[HSE06] Y3In4 (R-3), Zn substituting for In (8-fold site), 1 in 16: density of states within about 0.4 eV of the Fermi energy = 0.505 states/eV per atom
[HSE12s] ZrTa2MoC3 (Cm, monoclinic): density of states within about 0.4 eV of the Fermi energy = 0.187 states/eV per atom
[PBEsol] ZrRhAs (Pnma, orthorhombic), Rh-site Cu, Cu doping level: 25%: density of states within about 0.4 eV of the Fermi energy = 0.457 states/eV per atom
[r2SCAN+rVV10] NbW3Se6Te2 (P3m1, trigonal): density of states within about 0.4 eV of the Fermi energy = 0.241 states/eV per atom
[PBEsol] Ti5MoCu2 (I4/mmm, tetragonal), neutral Ti monovacancy (next to 2 Cu, 4 Mo and 8 Ti), 32-atom supercell: density of states within about 0.4 eV of the Fermi energy = 1.295 states/eV per atom
[r²SCAN] Y6Pd3In22Sn2 (P1, triclinic), near configuration: density of states within about 0.4 eV of the Fermi energy = 0.369 states/eV per atom, pairwise interaction energy ΔE_int (positive = repulsive) = 0.122 eV
[r2SCAN+rVV10] SnSi6C2Ge5 (P1, triclinic), neutral Si monovacancy (site 2 of 6), 28-atom supercell: density of states within about 0.4 eV of the Fermi energy = 0.197 states/eV per atom
[WC] Au12AgIn3 (Amm2), neutral In-on-Au antisite (site 2 of 6), 32-atom cell: density of states within about 0.4 eV of the Fermi energy = 0.299 states/eV per atom
[HSE12] CoRuCu10 (Cm, monoclinic): density of states within about 0.4 eV of the Fermi energy = 0.295 states/eV per atom, spin polarisation of the electronic states near the Fermi level = -19.01 %, maximum local spin moment = 2.100 Bohr magnetons
[PBEsol] Sc5SbTe4 (I4/m): density of states within about 0.4 eV of the Fermi energy = 0.666 states/eV per atom
[r²SCAN] MgRuCoSi (F-43m, cubic), neutral Si antisite on the Mg site, 32-atom supercell: density of states within about 0.4 eV of the Fermi energy = 0.348 states/eV per atom
[LDA] VRhMn2Se8 (P-1): density of states within about 0.4 eV of the Fermi energy = 0.595 states/eV per atom, spin polarisation of the electronic states near the Fermi level = 24.41 %, maximum local spin moment = 2.968 Bohr magnetons
[HSE06] PtAu3 (Pmm2, orthorhombic): density of states within about 0.4 eV of the Fermi energy = 0.310 states/eV per atom
[BEEF-vdW] YRhPtSi2 (I-4m2, tetragonal), neutral Rh antisite on the Pt site, 25-atom supercell: density of states within about 0.4 eV of the Fermi energy = 0.515 states/eV per atom
[HISS] Sr3Sn4Sb (I4/mcm), K substituting for Sr (11-fold site), 1 in 12: density of states within about 0.4 eV of the Fermi energy = 0.423 states/eV per atom
[vdW-DF3-opt1] CoRh15Al16 (Fm-3m, cubic): density of states within about 0.4 eV of the Fermi energy = 0.360 states/eV per atom
[HSE06] Ta2NbMoSe8 (Imm2, orthorhombic), neutral Se monovacancy (site 4 of 4), 24-atom supercell: density of states within about 0.4 eV of the Fermi energy = 0.295 states/eV per atom
[HSE06+D3(BJ)] NbV3Te8 (R-3m): density of states within about 0.4 eV of the Fermi energy = 0.300 states/eV per atom, spin polarisation of the electronic states near the Fermi level = 19.11 %, maximum local spin moment = 1.875 Bohr magnetons
[r²SCAN] Ta3Ru (Pm-3n, cubic), neutral interstitial N, 32-atom supercell: density of states within about 0.4 eV of the Fermi energy = 0.557 states/eV per atom
[SG4] C15 TiCo2 (Fd-3m), Nb substituting for Ti, 1 in 8: density of states within about 0.4 eV of the Fermi energy = 1.412 states/eV per atom
[AM05] MgHfAl2 (P4/mmm, tetragonal): density of states within about 0.4 eV of the Fermi energy = 0.346 states/eV per atom
[r2SCAN+SOC] HfTiIr2Co2Zn2 (P-4m2), neutral Zn-on-Hf antisite, 32-atom cell (remark: doubtful: the average over energy may be far from the value at the Fermi level itself, and can even change the other way): density of states within about 0.4 eV of the Fermi energy = 0.309 states/eV per atom
[r2SCAN+rVV10] Co3In2O8 (C2/m, monoclinic), neutral interstitial In, 26-atom supercell (remark: doubtful: a label or description may not fit the structure that was computed): density of states within about 0.4 eV of the Fermi energy = 0.261 states/eV per atom, spin polarisation of the electronic states near the Fermi level = -9.39 %, net magnetic moment of the simulation cell (spin only) = 3 Bohr magnetons, maximum local spin moment = 1.609 Bohr magnetons
[r2SCAN+rVV10] hexagonal pentaniobium trisilicide, Si-site Li, on 1 of 12 sublattice sites: density of states within about 0.4 eV of the Fermi energy = 0.606 states/eV per atom